First-principles data

With r2SCAN+DMFT at 600 K with a fixed double counting, paramagnetic, from the conductivity under 0.5 eV, we obtain for YFeB4 (space group Pbam) (double counting: fixed, bands: r2scan, kelvin: 600, wavelength: 5000) a plasma energy of the conductivity under 0.5 eV by DMFT of 3.21 eV.